Simulation summary

When Ti–O bond cleavage in the titanium silicate cluster model Ti(OH)3–OSi(OH)3 by HF with H3O⁺ in aqueous solution (with 3 extra waters treated explicitly, 1 mol L⁻¹ preassembled etchant, metal first coordinates the incoming group) is calculated with PBE0-D3(BJ)/SMD//B3LYP-D4 (remark: this method missed its lab check; in ωB97M-V/SMD it lies below a neighboring minimum, so is no barrier from that side; includes the metal's uptake of water; the metal may hold too few waters; forms with a further bridge, which can be much lower, were left out), the activation free energy ΔG‡ from the isolated reactants to TS1 at 25 °C (H transfer with formation of the Ti-F bond) is -1.1 kJ mol⁻¹. When dissociation of adsorbed CHCCHC into CHCCC* and H* on Al-terminated θ-CuAl2(001) is calculated with harmonic transition-state theory on optB88-vdW//rev-vdW-DF2 (remark: the same calculation in rev-vdW-DF2 missed its lab check on barriers), the log10 of the site-normalized backward rate constant in s⁻¹ at unit coverages, 300 °C is 4.3.